TASK run on As dangling bond (backed by one As, one Ga and one In) with O in place of the As near the interface of Al2O3 on As-terminated In0.5Ga0.5As(001), 0.9 Å below the upper Al2O3/As-terminated In0.5Ga0.5As(001) interface (interface 1), in the In0.5Ga0.5As (remark: one site in one model; one charge is only metastable; the same calculation in HSE06 missed its lab check) finished: defect transition level (+1/0) above EV of In0.5Ga0.5As = -0.26 eV